r2SCAN gives the (0001) facet of YHfTaO6 in P312 a surface formation energy of 1.09 J m⁻².